DFT results

When a neutral Al-on-Re antisite in Re2Al [I4/mmm] (27-atom cell) is calculated with PBE, the density of states within about 0.4 eV of the Fermi level is 0.428 states/eV per atom.
When a 2D sheet of AlN is calculated with HSEsol, the ionization energy is 6.2 eV.
When WMoTe4 [Pmmn] is calculated with PBE (remark: doubtful: it includes the strain energy of another functional's geometry), the formation energy is -0.1 eV per atom.
We ran PET-OMat-S (machine-learned potential) on Pt-site Bi in PtSSe [No. 164] (1/8 substitution) (remark: doubtful: it includes the strain energy of another functional's geometry) and found that its substitution energy is 1.4 eV.
We ran PET-OMat-S (machine-learned potential) on an AgInBi(100) slab [No. 44] (thickness t = 4.8 Å) and found that its surface energy is 0.4 J/m².
We ran PBEsol on Bi substituting for As (next to 1 Al and 3 Ga) in Ga2AlAs3 [Imm2] (under +0.75% of biaxial strain in the (001) plane, 1 in 15) (remark: doubtful) and found that its lattice constant c is 5.696 Å.
When a 2D sheet of SnGe3O4 is calculated with PBEsol (remark: doubtful: the cell and its end members may not have kept one structure), the energy of mixing from SnO and GeO as such sheets is 0.764 meV/atom.
When a neutral N vacancy in GaN [P63mc] (under +3.6% of biaxial strain in the (0001) plane, 36-atom cell, N-rich) is calculated with PET-OMat-S (machine-learned potential), the formation energy is 2.8 eV.
When a neutral interstitial H atom in Si7C [No. 215] (32-atom cell, Si-rich growth conditions) is calculated with SCAN (remark: doubtful: it includes the strain energy of another functional's geometry), the formation energy is 0.4 eV.
When S-site Br (site 1 of 4) in TaMo3S8 [No. 25] (1/16 substitution) is calculated with MACE-MPA-0 (machine-learned potential) (remark: doubtful: it includes the strain energy of another functional's geometry), the substitution energy is 0.6 eV.
When Cs3RbH4 [Pm-3m] is calculated with PBEsol, the static dielectric constant is 11.
We ran PBEsol on a neutral missing Nb atom (site 1 of 2) in KBa2Nb3O9 [No. 164] (cell size N_atoms = 30) (remark: doubtful) and found that its density of states within about 0.4 eV of the Fermi level is 0.209 states/eV per atom.